Simulation summary

Ge5Si7 [Cm, No. 8] by GFN1-xTB (tight binding) => bulk elastic modulus 79 GPa
BaSrHgAs2 [P3m1, No. 156] by DFT-PBE => bulk elastic modulus 34 GPa
LiAs [P4/mmm, No. 123] by PET-MAD-S 1.6 (machine-learned potential) => bulk elastic modulus 55 GPa
MnFeIrNi5 [Pmm2] by PET-OMat-S (machine-learned potential) => bulk elastic modulus 173 GPa
Cu4Co3Ni [P4/mmm, No. 123] by EAM (force field) => bulk elastic modulus 147 GPa
AlB3N2P2 [Amm2] by PET-MAD-S 1.6 (machine-learned potential) => bulk elastic modulus 164 GPa
Ga3P2As [Imm2, No. 44] by DFT (LDA) => bulk elastic modulus 84 GPa
double perovskite Ba2ScNbO6 by MACE-MPA-0 (machine-learned potential) => bulk elastic modulus 145 GPa
CaZn3O4 [Amm2, No. 38] by MACE-MPA-0 (machine-learned potential) => bulk elastic modulus 99 GPa
PbGe2Se3 [P-3m1, No. 164] by DFT-PBE => bulk elastic modulus 53 GPa
Hg5Se2Te3 [Cm] by Stillinger-Weber (force field) => bulk elastic modulus 46 GPa
Ba2ScNbSe6 [Fm-3m, No. 225] by MACE-MPA-0 (machine-learned potential) => bulk elastic modulus 47 GPa